Computed values

Pd₈SbTe₂ in C2/m, no. 12, (1 0 0) surface, 7.1 Å slab | r2SCAN | WF: 4.56 eV
TiVAl₂ in I4/mmm, no. 139, (1 0 0) surface, 5.8 Å slab | PBEsol | WF: 4.28 eV